Simulation summary

crystal & symmetry & theory & result \\
\hline
Nb$_{5}$Sb$_{2}$Ti & #115 & r²SCAN & plasma frequency 2.78 eV; rms electron group velocity at E$_{F}$ 2.33 ×10⁵ m/s; figure of merit ρ$_{0λ}$ 16.7 ×10⁻¹⁶ Ω m²; plasma frequency along the direction where it is lowest 2.67 eV; largest principal plasma frequency 2.98 eV; resistivity–mean free path product along the best axis 14.8 ×10⁻¹⁶ Ω m² \\
Bi$_{3}$I$_{2}$LiO$_{4}$ & #38 & r²SCAN & nearest-neighbour Li–O distance 2.10 Å; nearest-neighbour Bi–O distance 2.25 Å; nearest-neighbour Bi–I distance 3.51 Å \\
AgPt$_{2}$Sr$_{6}$ & #162 & r²SCAN & absorptive part of the interband relative permittivity at 3 eV 3.4; absorptive part of the interband relative permittivity at 5 eV 2.6 \\
LiNpSn2Cl8 & P-1 & HSE06 & calculated bandgap energy 3.27 eV \\
NaO$_{5}$PaTi & #15 & r²SCAN & hole mass parallel to the c-axis 0.89 m_e; effective mass of holes in the b direction 12 m_e \\
F$_{5}$HgK$_{2}$ & #15 & r²SCAN & calculated smallest direct band-gap energy E$_{g}$,dir 0.41 eV; calculated E$_{g}$^SOC 0.42 eV \\
Ir$_{2}$Rh$_{3}$Zn & #123 & r²SCAN & bulk modulus B$_{0}$ 266 GPa \\
In$_{2}$K$_{2}$O$_{6}$Pb & #12 & r²SCAN & electron effective mass at 3° from c* 0.59 m_e; m$_{e}$* perpendicular to that axis 0.35 m_e \\
Ba2CaAu4Ge3 & P-4m2 & r²SCAN & avg. Im ε$_{inter}$ for λ from 800 to 2500 nm 28 \\
Ag$_{2}$Rb$_{2}$Te$_{4}$V & #21 & r2SCAN+rVV10 & saturation magnetic polarisation J$_{s}$ 0.039 T; degree of spin polarisation at the Fermi energy 100 % \\
AgCdRbTe$_{2}$ & #119 & HSE06 & calculated smallest direct band-gap energy E$_{g}$,dir 1.80 eV; calculated E$_{g}$^SOC 1.49 eV; calculated direct gap E$_{g}$,dir with spin-orbit coupling included 1.55 eV \\
BGe$_{2}$LaRu$_{2}$ & #123 & r²SCAN & calculated bandgap energy 0.00 eV \\
EuKNaO$_{5}$Ta & #129 & r2SCAN shifted to the HSE06 gap & direct absorption edge (α = 1 μm⁻¹) 3.58 eV; calculated onset energy in excess of the band gap E$_{g}$ 0.06 eV; direct absorption edge (α = 10 μm⁻¹) 4.41 eV; linear absorption coefficient (direct transitions, 589 nm) 0.00 per μm; ideal PCE at 0.5 μm absorber thickness (direct transitions only) 0.8 % \\
C$_{16}$H$_{16}$O$_{2}$ & #14 & r²SCAN & non-SOC r2SCAN band gap 1.10 eV \\
DyLi$_{4}$Sc$_{3}$Se$_{8}$ & #166 & r2SCAN shifted to the HSE06 gap & real part of the refractive index at 589 nm with the electric field perpendicular to c 2.92; refractive index for 589 nm light polarised parallel to the c-axis 2.66 \\
AsCl$_{2}$Rh & #156 & r2SCAN+rVV10 & m$_{e}$* (∥ ab) 0.60 m_e; electron effective mass along the c axis 0.85 m_e \\
La$_{2}$SnZn$_{7}$ & #115 & r²SCAN & plasma frequency 4.44 eV; rms electron group velocity at E$_{F}$ 6.05 ×10⁵ m/s; figure of merit ρ$_{0λ}$ 16.0 ×10⁻¹⁶ Ω m²; plasma frequency along the direction where it is lowest 3.57 eV; largest principal plasma frequency 4.81 eV; resistivity–mean free path product along the best axis 13.5 ×10⁻¹⁶ Ω m² \\
ClFOPb$_{2}$ & #67 & r²SCAN & elastic shear modulus 15.7 GPa; Young's modulus E 41.6 GPa; Poisson ratio 0.32; crystallographic density D$_{x}$ 7.65 g/cm³; modulus of hydrostatic compression 38.2 GPa; Ranganathan–Ostoja-Starzewski anisotropy index 1.2 \\
AgBr$_{2}$Cl$_{2}$Tl$_{2}$ & #25 & r2SCAN+rVV10 & electron effective mass 2.90 m_e \\
MnO$_{7}$P$_{2}$Zn & #14 & r2SCAN+U & hole effective mass at 7° from the normal to the bc plane 6.2 m_e; effective mass of holes in the b direction 8.8 m_e; m* of holes at 7° from the c-axis 14 m_e \\
Te & #58 & r2SCAN+rVV10 & color coordinate L* 85; CIELAB a* 0.00; CIELAB b* -2; C* (CIELAB color) 2 \\
Al$_{3}$Ge$_{3}$Sc & #148 & HSE06 & calculated bandgap energy 0.00 eV \\
Mo$_{3}$RhV$_{4}$ & #47 & r²SCAN & color coordinate L* 83; CIELAB a* 3; CIELAB b* 3; C* (CIELAB color) 4 \\
Au$_{4}$Ba$_{2}$InSn$_{3}$ & #115 & r²SCAN & ΔH$_{f}$ -0.66 eV atom⁻¹ \\